First-principles data

Compound  Space group  Theory  Other spins edge below the valence band top [eV]  Other spins edge above the conduction band bottom [eV]
LiCuRuF6  Pc  r2SCAN  0.61  1.79